Computed values

At the r2SCAN+SOC level, monoclinic Y<sub>2</sub>MnSi<sub>2</sub> in C2/m shows an orbital moments (spins along b, Mn) of 0.009 μB and an orbital moments (spins along [1 0 0.96], Mn) of 0.007 μB.
At the r2SCAN+U level, orthorhombic CaEuTi2N4 in Pmm2, orthorhombic shows a mean field temperature of 36 K, a Curie Weiss temperature of 36 K, a magnon bandwidth of 5.0 meV, a spin wave stiffness of 9.3 meV Å² and an exchange stiffness of 0.24 pJ/m.
At the r2SCAN+rVV10 level, rhombohedral RbLaS2 (0001) grown on SiO2 (101) (I-42d) shows a work of separation of 0.09 J/m², a shortest distance across of 3.12 Å and an interface dipole of -0.18 eV.
According to r2SCAN shifted to the HSE06 gap, monoclinic Ca(O<sub>2</sub>)Br in C2/m has a direct absorption at 589 nm of 25 per μm.
According to r2SCAN, a neutral aluminum vacancy in Fe<sub>2</sub>AlB<sub>2</sub> MAB phase (Al-rich growth conditions) (remark: ends as Fe on Al's site, 4.8 Å from a vacancy of Fe) has a formation energy of 1.89 eV.
At the r2SCAN+SOC level, CaIrIn4 in Pmma (remark: The undoped crystal's own electrons and holes change the coefficient by 10 μV/K or more up to 10²¹ per cm³ at 300 K, up to 10²¹ at 600 K and up to 10²¹ at 900 K, and the second set's often at heavier doping and lower temperature too. Those values hang on the overlap, and on giving electrons and holes the same relaxation time. HSE06 gives these bands no gap) shows a undoped Seebeck coefficient (c, 300 K) of 1 μV/K, a undoped Seebeck coefficient (c, 600 K) of 0 μV/K and a undoped Seebeck coefficient (c, 900 K) of 0 μV/K.
According to r2SCAN+rVV10 shifted to the HSE06 gap, C19H20INO3 in P1 has a direct absorption at 589 nm of 24 per μm.
According to r2SCAN, the 197Au Mössbauer spectrum of Zr4AgAuC2 in Amm2 has a quadrupole splitting (Au) of 1.98 mm/s, a field gradient Vzz (Au) of 18.2 ×10²¹ V/m² and a field gradient's asymmetry (Au) of 0.40.